Calculated properties

| Compound | System | Theory | Remark | Result |
|---|---|---|---|---|
| zinc-blende ZnS(110), with one H2S for each top Zn, a third of them split into SH and H | Cl atom (in Cl4Hf; bonded to Hf; Cl-Hf 2.34 Å; one of 2 alike) of reacted HfCl4 (turned into Cl4H2HfS (with H2S from the slab, on S and Zn)), coverage 0.82 per nm² | r²SCAN ΔSCF on r²SCAN+rVV10 geometries | its lab check passed, but had no case like this; the surface is metastable, as it has a lower form; other products may be lower | core-level Cl 2p3/2 binding energy (from the vacuum level of the adsorbate-free surface, calibrated to one measured line) 203.60 eV |
| clean β-Ga2O3(010) surface | Cl atom (bonded to 2 Ga of the surface) of reacted HfCl4 (split into Cl3Hf (on Ga and O) and Cl (on Ga)), coverage 0.73 per nm² | r²SCAN ΔSCF on r²SCAN+rVV10 geometries | its lab check passed, but had no case like this; the surface is metastable, as it has a lower form; other products may be lower | core-level Cl 2p3/2 binding energy (from the vacuum level of the adsorbate-free surface, calibrated to one measured line) 205.65 eV |
| clean Au(111) | Cl atom (bonded to 3 Au of the surface) of the adsorbed product of the step SiH2Cl2 → SiH2Cl* + Cl*, coverage 0.86 per nm² | PBEsol ΔSCF on r²SCAN+rVV10 geometries | its lab check passed, but had no case like this; the real surface's full reconstruction is left out; the product may have lower forms | core-level Cl 2p3/2 binding energy (from the Fermi level, calibrated to one measured line) 197.54 eV |
| hydroxylated (0001)-oriented α-Al2O3 slab with 5.1 singly coordinated and 5.1 bridging OH groups per nm² | Cl atom (bonded to Al of the surface; accepting an H bond from O) of reacted SiH2Cl2 (split into ClH3OSi (with OH from the slab, with no bond to the surface) and Cl (on Al)), coverage 0.73 per nm² | r²SCAN ΔSCF on r²SCAN+rVV10 geometries | its lab check passed, but had no case like this; other products may be lower | core-level Cl 2p3/2 binding energy (from the vacuum level of the adsorbate-free surface, calibrated to one measured line) 204.59 eV |
| bare W(110) | Cl atom (in Cl4W; bonded to W, and to W of the surface; one of 3 alike) of reacted WCl6 (split into Cl4W (on W) and 2 × Cl (on W)), coverage 0.88 per nm² | RPBE ΔSCF on r²SCAN+rVV10 geometries | its lab check passed, but had no case like this; other products may be lower | core-level Cl 2p3/2 binding energy (from the Fermi level, calibrated to one measured line) 199.07 eV |
| clean m-HfO2(001) | Cl atom (bonded to 2 Hf of the surface; Cl-surface Hf 2.54 to 2.76 Å) of reacted Si2Cl6 (split into Cl4Si2 (on O) and 2 × Cl (on Hf)), coverage 0.95 per nm² | r²SCAN ΔSCF on r²SCAN+rVV10 geometries | its lab check passed, but had no case like this; the surface is metastable, as it has a lower form; other products may be lower | core-level Cl 2p3/2 binding energy (from the vacuum level of the adsorbate-free surface, calibrated to one measured line) 203.60 eV |
| clean TiN(100) surface | Cl atom (bonded to Si, and to Ti of the surface; Cl-Si 2.17 Å, Cl-surface Ti 2.71 Å) of intact adsorbed SiMeCl3, coverage 0.86 per nm² | RPBE ΔSCF on r²SCAN+rVV10 geometries | its lab check passed, but had no case like this; at best metastable, as a reacted form is lower | core-level Cl 2p3/2 binding energy (from the Fermi level, calibrated to one measured line) 200.03 eV |
| bare diamond(100), with symmetric dimers (2×1) | Cl atom (bonded to Mo, and to C of the surface) of intact adsorbed MoO2Cl2, coverage 0.99 per nm² | r²SCAN ΔSCF on r²SCAN+rVV10 geometries | its lab check passed, but had no case like this; partly dissociated, with a bond stretched by over 18% | core-level Cl 2p3/2 binding energy (from the vacuum level of the adsorbate-free surface, calibrated to one measured line) 205.59 eV |